Formula	Symmetry	Functional	Result
TlAgSb2Te4	R-3m	r2SCAN	energy above competing phases 12 meV/atom
Sr$_6$In$_4$Pb	P4/mmm, tetragonal	r2SCAN	energy above competing phases 52 meV/atom; states at Fermi level 0.52 per eV per atom